First-principles data

At the RPBE level, Ni-site P at the (111) twin boundary in NiSi (MnP structure type) (one solute per 1.14 nm² of boundary area) (remark: not checked against measurements) shows a segregation energy from a substitutional site in bulk NiSi (negative if bound) (most stable site) of -1.24 eV.